Calculated properties

wurtzite GaN with 8.33% Sr and 8.33% Sn on the cation sublattice (σ = 0, single SQS configuration, Ga40Sr4Sn4N48) was studied in r2SCAN+rVV10, where its mean BEC of N perpendicular to c equals -2.69 e and its mean Z*33 of N (3 ∥ c) equals -2.82 e. wurtzite GaN with 4.17% Be and 4.17% Ge on the cation sublattice (σ = 0, single SQS configuration, Ga44Be2Ge2N48) was studied in r2SCAN+rVV10, where its mean BEC of N perpendicular to c equals -2.62 e and its mean Z*33 of N (3 ∥ c) equals -2.75 e.